[DFT (PBEsol)] alpha-tin, substitutional As atom (As_{Sn}), 1 out of 32 (remark: doubtful): substitution energy = 0.33 eV
[DFT (PBEsol)] rhombohedral Si2CGe (R3m, no. 160), P replacing C (P_{C}), 1 out of 7 (remark: doubtful): substitution energy = -0.86 eV